Calculated properties

AgCu2In (space group Pm) was studied in SevenNet-l3i5 (machine-learned potential) (remark: without LO-TO splitting), where its ω_max(Γ) equals 186 1/cm. trigonal CaMg₂As₂ (space group P3̄m1) ((0001) in-plane biaxial strain of -0.8%) was studied in PET-OMat-S+D3(BJ) (machine-learned potential) (remark: without LO-TO splitting), where its ω_max(Γ) equals 293 1/cm.